Compound	Symmetry	System	Theory	Remark	Volume [Å³ per atom]
Mg2SbBr	R-3m	-	GGA-PBE	-	27.2
Ga3V3N8	P-6	-1% biaxial strain in the (0001) plane	GGA-PBEsol	-	12.7
Y2GeSiO7	Cm	-	SevenNet-l3i5 (machine-learned potential)	-	14.0
ZnIn2Te4 (zinc indium telluride)	I-4	at 1.5 GPa	GGA-PBEsol	-	31.3
ordered Ga0.5Al0.5Sb	R3m	-	RPBE+D3	-	29.7
AuPb2Sn2	Ccc2	+1% biaxial strain in the (001) plane	rev-vdW-DF2	-	29.4
ordered MoS0.5Se1.5	P3m1	+1% biaxial strain in the (0001) plane	PET-OMAD-S+D3(BJ) (machine-learned potential)	-	18.3
HfWZr2S8	C2/m	-	MACE-MPA-0 (machine-learned potential)	-	22.0
Ti4PtSi3	Pm	+1.5% uniaxial strain along [001]	GGA-PBE	-	15.8
GeBiSb3Te7	P3m1	-	DFT-LDA	-	30.3
HgGaSeTe	P-6m2	-	PBE+D3(BJ)	-	27.0
WMoS3Se	P3m1	+1.2% biaxial strain in the (0001) plane	GFN1-xTB (tight binding)	doubtful: it relaxed to a cell whose proportions differ from the given one's by over 8%	18.1